Computed values

Crystal	Space group	Theory	Result
monoclinic intermetallic Co2Rh5Ir2	C2/m	DFT (r2SCAN)	mean Bader charge on cobalt atoms 0.48 e; mean Bader charge on rhodium atoms -0.07 e; mean Bader charge on iridium atoms -0.31 e
ScZr2In3	Cmmm	DFT (r2SCAN)	mean Bader charge on scandium atoms 1.27 e; mean Bader charge on zirconium atoms 0.86 e; mean Bader charge on indium atoms -0.99 e
monoclinic CH8GaN	C2/c	r2SCAN+rVV10	mean Bader charge on nitrogen atoms -1.18 e; mean Bader charge on hydrogen atoms -0.04 e; mean Bader charge on gallium atoms 1.22 e; mean Bader charge on carbon atoms 0.28 e
Ti5Nb5Si6	Amm2	DFT (r2SCAN)	mean Bader charge on titanium atoms 1.16 e; mean Bader charge on niobium atoms 0.69 e; mean Bader charge on silicon atoms -1.54 e
monoclinic barium lanthanum oxide (BaLa2O4)	C2/c	DFT (r2SCAN)	mean Bader charge on barium atoms 1.54 e; mean Bader charge on lanthanum atoms 2.06 e; mean Bader charge on oxygen atoms -1.42 e
monoclinic intermetallic ZrPd8Ga2	C2/m	DFT (r2SCAN)	mean Bader charge on zirconium atoms 1.82 e; mean Bader charge on palladium atoms -0.39 e; mean Bader charge on gallium atoms 0.66 e
rhombohedral intermetallic Hf2V3Rh	R-3m	DFT (r2SCAN)	mean Bader charge on hafnium atoms 1.20 e; mean Bader charge on vanadium atoms -0.04 e; mean Bader charge on rhodium atoms -2.30 e
orthorhombic intermetallic Sc6Zn2In	Immm	DFT (r2SCAN)	mean Bader charge on scandium atoms 1.12 e; mean Bader charge on zinc atoms -2.12 e; mean Bader charge on indium atoms -2.49 e
tetragonal Be2O7SiY2	P-42_1m	DFT (r2SCAN)	mean Bader charge on yttrium atoms 2.28 e; mean Bader charge on beryllium atoms 1.75 e; mean Bader charge on silicon atoms 3.32 e; mean Bader charge on oxygen atoms -1.63 e
monoclinic palladium bismuth telluride (Pd8Bi3Te)	Cm	DFT (r2SCAN)	mean Bader charge on palladium atoms -0.24 e; mean Bader charge on bismuth atoms 0.55 e; mean Bader charge on tellurium atoms 0.24 e
cubic potassium calcium magnesium hydride (K2CaMgH6)	Fm-3m	DFT (r2SCAN)	mean Bader charge on potassium atoms 0.80 e; mean Bader charge on calcium atoms 1.48 e; mean Bader charge on magnesium atoms 1.67 e; mean Bader charge on hydrogen atoms -0.79 e
tetragonal Br2Cs2K2O	I4/mmm	r2SCAN+rVV10	mean Bader charge on cesium atoms 0.78 e; mean Bader charge on potassium atoms 0.80 e; mean Bader charge on oxygen atoms -1.49 e; mean Bader charge on bromine atoms -0.84 e